First-principles data

We ran rVV10 on Sn₃SeS₅ (R3) and found that its minimum optical phonon frequency ω_min at the Γ point (imaginary modes negative) is 64.45 1/cm.

When CaSrO₄ (C2) is calculated with r2SCAN, the mh* (harmonic average over directions) is 1.604 m0.

We ran PET-OMAD-S (machine-learned potential) on chalcopyrite SnBeP₂ and found that its mean atomic volume is 19.5 Å3/atom.

When Cs2RbAuC4N4 (Cc) is calculated with r2SCAN, the theoretical density is 3.689 g/cm^3, the nearest-neighbor distance averaged over all atoms is 1.738 Å, the lattice parameter along the a axis is 14.39 Å, the cell parameter along the b axis is 10.00 Å, the unit-cell parameter c is 8.674 Å and the angle β between the conventional lattice vectors a and c is 109.8 degrees.